DFT results

Compound	Space group	System	Theory	Volume per atom [Å3/atom]
tetragonal hafnium oxydifluoride (HfOF2)	P4/mmm	external pressure of 3 GPa	PBE	16.9